| Crystal | Symmetry | Case | Theory | Remark | Result |
|---|---|---|---|---|---|
| polar orthorhombic (Pca21) Hf0.5Zr0.5O2 with Y on 3.12% of the cation sites and P on 3.12% of the cation sites | - | stress-free, one quasi-random Hf15Zr15YPO64 cell | r²SCAN+rVV10 | - | density ρ 7.974 g/cc; effective polar phonon frequency ω_eff 304 cm-1 |
| manganese-doped wurtzite ZnO (4.17% of cation sites) | - | zero external stress, random alloy modelled by one Zn46Mn2O48 SQS | r²SCAN+rVV10 | - | density ρ 5.714 g/cc |
| cadmium-doped wurtzite ZnO (8.33% of cation sites) | - | (0001) film, ε_xx = ε_yy = -2%, single SQS cell (Zn44Cd4O48) | r²SCAN+rVV10 | - | density ρ 6.007 g/cc; effective IR-active phonon frequency for E ⊥ c 406 cm-1; effective frequency of polar phonons polarized along c 405 cm-1 |
| CuAl2 | I4/mcm | randomly placed Ar atoms on Al sites, 6.2 per 100 lattice sites, or 9% of the Al sites | PBEsol | the lattice partly rebuilt itself on relaxing; a cell changed shape, which a film might not allow; not fully relaxed | density ρ 4.23 g/cc; volume change relative to the perfect crystal with the same number of lattice sites (uncertainty at least 0.5 percentage points) 8.4 % |
| solid Cr(C7H9O2)3 (C7H9O2 has SMILES CC(=O)C1=C([O-])CCC1) | - | molecular crystal, space group P21/c, 4 formula units per primitive cell, hypothetical packing copied from the Al analogue | rev-vdW-DF2 | - | density ρ 1.501 g/cc; lattice parameter (unique axis) 15.492 Å |
| Al3 Sc1 | Pm-3m | Ti randomly substituted for Sc, 12.0 defects per 100 lattice sites, i.e. 48% of the Sc sublattice | PBEsol | - | density ρ 3.27 g/cc; volume change relative to the perfect crystal with the same number of lattice sites (uncertainty at least 0.5 percentage points) -4.7 % |
| gallium and phosphorus co-doped Hf0.5Zr0.5O2, monoclinic P21/c polymorph, 6.25% and 6.25% of cation sites respectively | - | zero external stress, random alloy modelled by one Hf14Zr14Ga2P2O64 SQS | r²SCAN+rVV10 | - | density ρ 7.495 g/cc; effective polar phonon frequency ω_eff 323 cm-1 |
| amorphous Ta39Al14N47 | - | - | r2SCAN | not checked against measurements; a learned potential made the glass | density 11.05 g/cm³; rough bulk modulus 220 GPa |